Computed values

Crystal, System, Method, Remark, Initial-state O 1s binding-energy shift (relative to its element's mean in the defect-free film) [eV], Initial-state O 1s binding-energy shift (relative to the same atom without the defect) [eV]
low-density non-crystalline InGaZnO4 (mass density 4.75 g/cm³), "O atom (bonded to 2 In, 1 Ga and 1 Zn; 3.05 Å from the defect) at an O vacancy holding one H (charge -1; as H on metal; the missing O was bonded to 2 In and 1 Ga; nearest metals Ga at 1.7 Å, In at 2.6 Å, Ga at 3.2 Å, Zn at 3.3 Å and In at 3.5 Å)", r2SCAN meta-GGA, "not checked against measurements; a learned potential made the glass; it may ionize in a larger cell; metals trap two of the electrons, and in HSE06 such forms are almost never as stable as charge +1; without the cell's charged background, about 0.2 eV higher per unit of positive charge; with the core hole its sign may differ", -0.01, 0.03